First-principles data

gamma-Si3N4 (Fd-3m) | GGA-PBE | energy relative to the P31c structure 139.7 meV/atom